DFT results

a mean-field microkinetic model on rev-vdW-DF2 (worse than guessing on published processes) run on thermal ALD of CoAl on Al/Co-terminated CoAl(110) from Co(EtCp)2, then Al(N(CH3)2)3, then H2, doses: 10 Pa for 2 s then 100 Pa for 10 s then 100 Pa for 10 s, with 5 s purges (remark: this model missed its lab check; the model has no sink for the precursor's carbon, so any that stays limits growth; no growth of CoAl, with solid AlN favoured; that may be false, as this functional puts deposition too far uphill; not yet steady) finished: net growth per cycle (GPC) of Al at 100 °C = 0.023 atoms/nm², net growth per cycle (GPC) of Co at 100 °C = 0.00 atoms/nm², net growth per cycle (GPC) of Al at 200 °C = 0.19 atoms/nm², net growth per cycle (GPC) of Co at 200 °C = 0.00 atoms/nm²
a mean-field microkinetic model on RPBE//rev-vdW-DF2 (worse than guessing on published processes) run on thermal ALD, film: RuAl, starting surface: RuAl(100), Al-terminated, pulse sequence: RuO4, Al(CH3)3, H2, doses: 10 Pa for 2 s then 100 Pa for 10 s then 100 Pa for 10 s, with 5 s purges (remark: this model missed its lab check; saturation is unsure, as dense layers rebuild the surface; no growth of RuAl, with solid Al2O3 favoured; that may be false, as this functional puts deposition too far uphill; the co-reactant alone keeps depositing its own metal) finished: net growth per cycle (GPC) of Al at 400 °C = 0.00 atoms/nm², net growth per cycle (GPC) of Ru at 400 °C = 0.00 atoms/nm²
a mean-field microkinetic model on r2SCAN+rVV10//rev-vdW-DF2 (worse than guessing on published processes) run on thermal ALD of Al3Sc on Al/Sc-terminated Al3Sc(111) from ScCp3, then Al(CH3)3, doses: 10 Pa for 2 s then 100 Pa for 10 s, with 5 s purges (remark: this model missed its lab check; the precursor already loosens a ligand as it lands; the model has no sink for the precursor's carbon, so any that stays limits growth; no growth of Al3Sc, with solid C favoured; that may be false, as this functional puts deposition too far uphill) finished: net growth per cycle (GPC) of Al at 100 °C = 0.00 atoms/nm², net growth per cycle (GPC) of Sc at 100 °C = 0.00 atoms/nm², net growth per cycle (GPC) of Al at 200 °C = 0.00 atoms/nm², net growth per cycle (GPC) of Sc at 200 °C = 0.00 atoms/nm²